[PET-MAD, harmonic, on a structure that the potential relaxed and DFT didn't] GaNO₆Zn₂ [P2₁/c, no. 14]: MLIP-predicted lowest ω_opt(Γ) (< 0 if imaginary) = 58 cm⁻¹, highest Γ-point phonon frequency without LO-TO splitting (machine-learning potential) = 1583 cm⁻¹, lowest vibrational wavenumber among modes that double the unit cell (machine-learned force field, negative when imaginary) = 21 cm⁻¹, frequency of the most unstable phonon mode with a machine-learned interatomic potential (negative, or 0 if all modes are stable) = 0 cm⁻¹, highest phonon wavenumber calculated with a machine-learning force field = 1614 cm⁻¹, average phonon frequency from a machine-learning interatomic potential = 437 cm⁻¹
[PET-OMat, harmonic, on a structure that the potential relaxed and DFT didn't] Al₂Co₅Te₃ [P-3m1, no. 164]: MLIP-predicted lowest ω_opt(Γ) (< 0 if imaginary) = 3 cm⁻¹, highest Γ-point phonon frequency without LO-TO splitting (machine-learning potential) = 384 cm⁻¹, lowest vibrational wavenumber among modes that double the unit cell (machine-learned force field, negative when imaginary) = -85 cm⁻¹, frequency of the most unstable phonon mode with a machine-learned interatomic potential (negative, or 0 if all modes are stable) = -85 cm⁻¹, highest phonon wavenumber calculated with a machine-learning force field = 418 cm⁻¹
[PET-OMat, harmonic, on a structure that the potential relaxed and DFT didn't] Au₂CoTe₅ [P2/m, no. 10]: MLIP-predicted lowest ω_opt(Γ) (< 0 if imaginary) = 14 cm⁻¹, highest Γ-point phonon frequency without LO-TO splitting (machine-learning potential) = 221 cm⁻¹, lowest vibrational wavenumber among modes that double the unit cell (machine-learned force field, negative when imaginary) = -15 cm⁻¹, frequency of the most unstable phonon mode with a machine-learned interatomic potential (negative, or 0 if all modes are stable) = -15 cm⁻¹, highest phonon wavenumber calculated with a machine-learning force field = 225 cm⁻¹
[PET-OMat, harmonic, on a structure that the potential relaxed and DFT didn't] Ge₂VZr [Pbam, no. 55]: MLIP-predicted lowest ω_opt(Γ) (< 0 if imaginary) = 58 cm⁻¹, highest Γ-point phonon frequency without LO-TO splitting (machine-learning potential) = 317 cm⁻¹, lowest vibrational wavenumber among modes that double the unit cell (machine-learned force field, negative when imaginary) = 51 cm⁻¹, frequency of the most unstable phonon mode with a machine-learned interatomic potential (negative, or 0 if all modes are stable) = 0 cm⁻¹, highest phonon wavenumber calculated with a machine-learning force field = 320 cm⁻¹, average phonon frequency from a machine-learning interatomic potential = 183 cm⁻¹
[PET-MAD, harmonic, on a structure that the potential relaxed and DFT didn't] Ba4CuO4 [P4/nmm]: MLIP-predicted lowest ω_opt(Γ) (< 0 if imaginary) = 9 cm⁻¹, highest Γ-point phonon frequency without LO-TO splitting (machine-learning potential) = 500 cm⁻¹, lowest vibrational wavenumber among modes that double the unit cell (machine-learned force field, negative when imaginary) = -13 cm⁻¹, frequency of the most unstable phonon mode with a machine-learned interatomic potential (negative, or 0 if all modes are stable) = -13 cm⁻¹, highest phonon wavenumber calculated with a machine-learning force field = 500 cm⁻¹
[PET-MAD, harmonic, on a structure that the potential relaxed and DFT didn't] Ag₃PtSbTe₄ [P2₁/c, no. 14]: MLIP-predicted lowest ω_opt(Γ) (< 0 if imaginary) = 9 cm⁻¹, highest Γ-point phonon frequency without LO-TO splitting (machine-learning potential) = 177 cm⁻¹, lowest vibrational wavenumber among modes that double the unit cell (machine-learned force field, negative when imaginary) = -5 cm⁻¹, highest phonon wavenumber calculated with a machine-learning force field = 177 cm⁻¹
[PET-MAD, harmonic, on a structure that the potential relaxed and DFT didn't] Ag2NbO3 [Pmma]: MLIP-predicted lowest ω_opt(Γ) (< 0 if imaginary) = -261 cm⁻¹, highest Γ-point phonon frequency without LO-TO splitting (machine-learning potential) = 715 cm⁻¹, lowest vibrational wavenumber among modes that double the unit cell (machine-learned force field, negative when imaginary) = -259 cm⁻¹, frequency of the most unstable phonon mode with a machine-learned interatomic potential (negative, or 0 if all modes are stable) = -261 cm⁻¹, highest phonon wavenumber calculated with a machine-learning force field = 870 cm⁻¹
[PET-OMat, harmonic, on a structure that the potential relaxed and DFT didn't] Ga₂MnO₆Sr [C2/c, no. 15]: MLIP-predicted lowest ω_opt(Γ) (< 0 if imaginary) = 63 cm⁻¹, highest Γ-point phonon frequency without LO-TO splitting (machine-learning potential) = 762 cm⁻¹, lowest vibrational wavenumber among modes that double the unit cell (machine-learned force field, negative when imaginary) = 35 cm⁻¹, frequency of the most unstable phonon mode with a machine-learned interatomic potential (negative, or 0 if all modes are stable) = 0 cm⁻¹, highest phonon wavenumber calculated with a machine-learning force field = 765 cm⁻¹, average phonon frequency from a machine-learning interatomic potential = 349 cm⁻¹